Calculated properties

r²SCAN+U predicts that samarium chromate(V) (I4122) has a rms displacement along one axis at 0 K (Sm) of 0.031 Å, a rms displacement along one axis at 0 K (Cr) of 0.037 Å and a rms displacement along one axis at 0 K (O) of 0.061 Å.